First-principles data

Q: What does rev-vdW-DF2 give for a sheet of GeSb2Se4?
A: The cell parameter a is 3.991 Å, the ⟨d_NN⟩ is 2.785 Å, the vertical height h between the lowest and highest atoms is 10.53 Å, the shortest center-to-vertex distance in the Se coordination polyhedron is 2.638 Å and the d_max from Se to its first coordination shell is 3.002 Å.